{"formula": "Co8NiPd", "sg": "Pmmm", "case": "1 + 1 superlattice", "xc": "EAM (force field)", "bulk modulus [GPa]": 175}